First-principles data

Q: What does transition-state theory on optB88-vdW//r2SCAN+rVV10 give for the reaction Ru(C6H6)(chd) → Ru(chd)* + C6H6* (Ru(C6H6)(chd) = (benzene)(1,3-cyclohexadiene)ruthenium) at a full inhibitor layer of butanethiol (bound by BuSH → C4H9S* + ½ H2; 5.7 per nm²) on Ru (0001), bare (1.57 nm² cell, gas at 10 Pa) (remark: not checked against measurements; a surface atom is drawn up, over an unknown barrier; from a constrained structure, not a true saddle; the final products' energy is unknown; the top may be a constrained point on the way into the layer; with estimated vibrations)?
A: The log10 of the net rate per site in s⁻¹, ignoring competing reactions (150 °C) is -76.9, the log10 of the net rate per site in s⁻¹, ignoring competing reactions (250 °C) is -62.5 and the log10 of the net rate per site in s⁻¹, ignoring competing reactions (350 °C) is -52.6.

Q: What does transition-state theory on optB88-vdW//r2SCAN+rVV10 give for the reaction O-[C4H12NSi]* + CoCp2 → O-Co(C5H5)* + [C4H12NSi]C5H5 (CoCp2 = bis(cyclopentadienyl)cobalt) at a full inhibitor layer of bis(dimethylamino)dimethylsilane (bound by SiMe2(NMe2)2 + H* → SiC4H12N* + C2H7N; 2.1 per nm²) on a-SiO2 slab with 4.1 surface OH per nm² (1.45 nm² cell, gas at 10 Pa) (remark: not checked against measurements; from a constrained structure, not a true saddle; its electronic state is in doubt; one patch of a glass that a learned potential made; the final products' energy is unknown; the slab has a lower form; with estimated vibrations)?
A: The log10 of the net rate per site in s⁻¹, ignoring competing reactions (150 °C) is -42.8, the log10 of the net rate per site in s⁻¹, ignoring competing reactions (250 °C) is -34.8 and the log10 of the net rate per site in s⁻¹, ignoring competing reactions (350 °C) is -29.3.

Task: estimate the transition-state theory on optB88-vdW//r2SCAN+rVV10 result for the reaction SiH3(NiPr2) → SiH3* + NiPr2* (SiH3(NiPr2) = (diisopropylamino)silane) on W (110), bare (1.13 nm² cell, gas at 10 Pa) (remark: r2SCAN+rVV10 missed its lab check on sticking probabilities; the product can fall back, so it assumes a further step that takes 1 s; with estimated vibrations).
Answer: log10 of the net rate per site in s⁻¹, ignoring competing reactions (150 °C) -2.4, log10 of the net rate per site in s⁻¹, ignoring competing reactions (250 °C) -1.9, log10 of the net rate per site in s⁻¹, ignoring competing reactions (350 °C) -1.6 and log10 of the net rate per site in s⁻¹, ignoring competing reactions (450 °C) -1.3

Task: estimate the transition-state theory on r2SCAN+rVV10 result for the reaction O-H* + Ru(EtCp)(NC4H4) → O-Ru(EtCp)* + pyrrole (Ru(EtCp)(NC4H4) = (ethylcyclopentadienyl)(pyrrolyl)ruthenium) on a-HfO2 slab with 6.7 surface OH per nm² (1.19 nm² cell, gas at 10 Pa) (remark: this method missed its lab check on sticking probabilities; one patch of a glass that a learned potential made).
Answer: log10 of the net rate per site in s⁻¹, ignoring competing reactions (150 °C) -9.7, log10 of the net rate per site in s⁻¹, ignoring competing reactions (250 °C) -4.7, log10 of the net rate per site in s⁻¹, ignoring competing reactions (350 °C) -1.9 and log10 of the net rate per site in s⁻¹, ignoring competing reactions (450 °C) -1.7

Q: What does transition-state theory on HSE06-D3(BJ)//r2SCAN+rVV10 give for the reaction N-H* + SiH3(NiPr2) → N-SiH3* + HNiPr2 (SiH3(NiPr2) = (diisopropylamino)silane) on amorphous Si3N4 surface with 4.3 NH2 nm⁻² and 4.3 NH nm⁻² (1.16 nm² cell, gas at 10 Pa) (remark: r2SCAN+rVV10 missed its lab check on sticking probabilities; a lower path may exist; its edge-sharing tetrahedra may be unusually reactive; one patch of a glass that a learned potential made; the slab has a lower form)?
A: The log10 of the net rate per site in s⁻¹, ignoring competing reactions (150 °C) is -6.5, the log10 of the net rate per site in s⁻¹, ignoring competing reactions (250 °C) is -5.7, the log10 of the net rate per site in s⁻¹, ignoring competing reactions (350 °C) is -5.1 and the log10 of the net rate per site in s⁻¹, ignoring competing reactions (450 °C) is -4.7.

Task: estimate the transition-state theory on r2SCAN+rVV10 result for the reaction O-[C2H6ClSi]* + MoCl5 → O-MoCl4* + [C2H6ClSi]Cl at a full inhibitor layer of dichlorodimethylsilane (bound by SiMe2Cl2 + H* → SiC2H6Cl* + HCl; 3.6 per nm²) on amorphous Al2O3 with 7.2 OH per nm² (1.11 nm² cell, gas at 10 Pa) (remark: not checked against measurements; from a constrained structure, not a true saddle; one patch of a glass that a learned potential made; the final products' energy is unknown; the slab has a lower form; with estimated vibrations).
Answer: log10 of the net rate per site in s⁻¹, ignoring competing reactions (250 °C) -31.7, log10 of the net rate per site in s⁻¹, ignoring competing reactions (400 °C) -25.2 and log10 of the net rate per site in s⁻¹, ignoring competing reactions (550 °C) -21.0

Task: estimate the transition-state theory on ωB97M-V//r2SCAN+rVV10 result for the reaction O-H* + RuCpEt(CO)2 → O-RuEt(CO)2* + CpH (RuCpEt(CO)2 = dicarbonyl(cyclopentadienyl)(ethyl)ruthenium) on a-TiO2 slab with 4.1 surface OH per nm² (1.46 nm² cell, gas at 10 Pa) (remark: r2SCAN+rVV10 missed its lab check on sticking probabilities; a higher saddle may lie on the way; one patch of a glass that a learned potential made; with estimated vibrations).
Answer: log10 of the net rate per site in s⁻¹, ignoring competing reactions (150 °C) -11.8, log10 of the net rate per site in s⁻¹, ignoring competing reactions (250 °C) -9.3, log10 of the net rate per site in s⁻¹, ignoring competing reactions (350 °C) -7.7 and log10 of the net rate per site in s⁻¹, ignoring competing reactions (450 °C) -6.6

Q: What does transition-state theory on rev-vdW-DF2//r2SCAN+rVV10 give for the reaction HfCl4 → HfCl4* (between the inhibitors) at a full inhibitor layer of (dimethylamino)trimethylsilane (bound by SiMe3(NMe2) → SiC5H14N* + ½ H2; 2.0 per nm²) on Mo (110), bare (1.54 nm² cell, gas at 10 Pa) (remark: not checked against measurements; from a constrained structure, not a true saddle; the inhibitors move aside, over an unknown barrier; the top may be a constrained point on the way into the layer; with estimated vibrations)?
A: The log10 of the net rate per site in s⁻¹, ignoring competing reactions (150 °C) is -0.7, the log10 of the net rate per site in s⁻¹, ignoring competing reactions (250 °C) is -0.8 and the log10 of the net rate per site in s⁻¹, ignoring competing reactions (350 °C) is -2.2.

Q: What does transition-state theory on rev-vdW-DF2//r2SCAN+rVV10 give for the reaction Ru(EtCp)(dmpd) → Ru(EtCp)* + dmpd* (Ru(EtCp)(dmpd) = (2,4-dimethylpentadienyl)(ethylcyclopentadienyl)ruthenium) at a full inhibitor layer of aniline (bound by aniline → C6H6N* + ½ H2; 4.5 per nm²), less one molecule per cell, on bare TiN(100) (1.78 nm² cell, gas at 10 Pa) (remark: not checked against measurements; a structure isn't fully relaxed; from a constrained structure, not a true saddle; its electronic state is in doubt; the final products' energy is unknown; the inhibitors move aside, over an unknown barrier; with estimated vibrations)?
A: The log10 of the net rate per site in s⁻¹, ignoring competing reactions (150 °C) is -46.5, the log10 of the net rate per site in s⁻¹, ignoring competing reactions (250 °C) is -37.9 and the log10 of the net rate per site in s⁻¹, ignoring competing reactions (350 °C) is -32.0.

Task: estimate the transition-state theory on r2SCAN+rVV10 result for the reaction [C5H13O2Si]* + HfCl4 → Cl* + [C5H13O2Si]HfCl3* at a full inhibitor layer of trimethoxy(propyl)silane (bound by Si(nPr)(OMe)3 + H* → SiC5H13O2* + CH4O; 2.3 per nm²), less one molecule per cell, on hydroxylated m-ZrO2(-111) surface (4.5 bridging OH/nm²) (1.33 nm² cell, gas at 10 Pa) (remark: not checked against measurements; other bonds change too; the product can fall back, so it assumes a further step that takes 1 s; with estimated vibrations).
Answer: log10 of the net rate per site in s⁻¹, ignoring competing reactions (150 °C) -25.8, log10 of the net rate per site in s⁻¹, ignoring competing reactions (250 °C) -19.3 and log10 of the net rate per site in s⁻¹, ignoring competing reactions (350 °C) -16.1

Q: What does transition-state theory on r2SCAN+rVV10 give for the reaction [C2H5O]* + HfCl4 → Cl* + [C2H5O]HfCl3 at a full inhibitor layer of ethanol (bound by EtOH + OH* → C2H5O* + H2O; 5.6 per nm²) on Cu2O(100) with a bridging OH density of 5.6 nm⁻², as a model of the native oxide on Cu (1.43 nm² cell, gas at 10 Pa) (remark: not checked against measurements; a higher saddle may lie on the way; an unconfirmed saddle; other bonds change too; the separated products may be too high; with estimated vibrations)?
A: The log10 of the net rate per site in s⁻¹, ignoring competing reactions (150 °C) is -5.6, the log10 of the net rate per site in s⁻¹, ignoring competing reactions (250 °C) is -4.5 and the log10 of the net rate per site in s⁻¹, ignoring competing reactions (350 °C) is -3.8.

Task: estimate the transition-state theory on optB88-vdW//r2SCAN+rVV10 result for the reaction Ru(EtCp)(NC4H4) → RuC11H13N(H)* (in which the surface's O-H bond parts, with what it took from the surface in brackets; Ru(EtCp)(NC4H4) = (ethylcyclopentadienyl)(pyrrolyl)ruthenium) on amorphous WO3, OH coverage 4.1 nm⁻² (native WOx model) (1.46 nm² cell, gas at 10 Pa) (remark: r2SCAN+rVV10 missed its lab check on sticking probabilities; no saddle was found; one patch of a glass that a learned potential made; the product can fall back, so it assumes a further step that takes 1 s).
Answer: log10 of the net rate per site in s⁻¹, ignoring competing reactions (150 °C) 4.1, log10 of the net rate per site in s⁻¹, ignoring competing reactions (250 °C) 1.1, log10 of the net rate per site in s⁻¹, ignoring competing reactions (350 °C) -1.5 and log10 of the net rate per site in s⁻¹, ignoring competing reactions (450 °C) -3.3